Within r2SCAN ΔSCF on r2SCAN+rVV10 geometries, a surface Ru atom (bonded to H and 9 Ru, and to Si of the adsorbate; 0.1 Å above the adsorbate-free surface's top heavy atom; one of 3 alike) beside the adsorbed product of the step SiH2* → SiH* + H* (earlier: SiH4 dissociates at its bond to H, then the fragment gives H to the face) on clean Ru(0001) (surface concentration Γ = 0.99 nm⁻²) (remark: its lab check passed, but had no case like this; one H had left the Si atom beforehand, which the equation doesn't show; the product may have lower forms) is found to have a Ru 3d5/2 binding energy (referenced to the Fermi level, calibrated to one measured line) of 279.68 eV, a Ru 3d5/2 binding energy shift relative to the substrate peak of -0.32 eV, an initial-state Ru 3d5/2 chemical shift referenced to the substrate signal of -0.33 eV and a final-state contribution to the Ru 3d5/2 core-level shift relative to the substrate peak of 0.01 eV.
A surface Ru atom (bonded to 6 Al and 4 Ru, and to N of the adsorbate; 0.2 Å above the adsorbate-free surface's top heavy atom) beside reacted Co(CO)3(NO) (split into C2CoNO3 (on Al and Ru) and CO (on Ru)) on bare RuAl(110) (coverage 1.00 per nm²) was studied in RPBE ΔSCF on r2SCAN+rVV10 geometries (remark: its lab check passed, but had no case like this; its calibration, in a metal, may not carry over; other products may be lower), where its Ru 3d5/2 binding energy (referenced to the Fermi level, calibrated to one measured line) equals 279.33 eV.